At the HSE level, Cr on a lattice site in C (Fd-3m, no. 227) (charge 0, spin 1, about Td symmetry, nucleus: C with 3 C at 1.50 to 1.51 Å and 1 Cr at 1.78 Å, 1.78 Å from the atom with the most spin, mean of 4 alike) shows an A$_{iso}$(¹³C) of -20.0 MHz, an axial component b of the carbon-13 hyperfine tensor (A∥ = a + 2b) of -0.81 MHz, a spin density integrated over the atom's Voronoi cell of -0.034 electrons, a s contribution to the site's PAW-sphere spin magnetisation of -0.007 electrons and a l = 1 component of the spin population in the atom's PAW sphere of -0.051 electrons.
At the HSE level, the C-F pair (C$_{Si}$–F$_{C}$) in 4H-SiC (4H polytype, charge +2, spin 1/2, on the hexagonal site of Si and the quasi-cubic site of C, about Cs symmetry, nucleus: C with 3 C at 1.56 to 1.57 Å, part of the defect and with the most spin) shows an A$_{iso}$(¹³C) of 102 MHz, an axial component b of the carbon-13 hyperfine tensor (A∥ = a + 2b) of 58.2 MHz, a spin density integrated over the atom's Voronoi cell of 0.556 electrons, a s contribution to the site's PAW-sphere spin magnetisation of 0.025 electrons and a l = 1 component of the spin population in the atom's PAW sphere of 0.317 electrons.
At the r²SCAN on HSE06 geometries level, the C-Ti pair (C$_{Si}$–Ti$_{Si}$) in beta-Si$_3$N$_4$ (P6$_3$/m, no. 176) (charge -3, spin 1/2, about C1 symmetry, nucleus: C with 3 N at 1.43 to 1.51 Å and 1 Si at 1.88 Å, part of the defect, 3.12 Å from the atom with the most spin) (remark: in a test radical the isotropic part was over 25% off the all-electron value) shows an A$_{iso}$(¹³C) of 3.61 MHz and an axial component b of the carbon-13 hyperfine tensor (A∥ = a + 2b) of 0.57 MHz.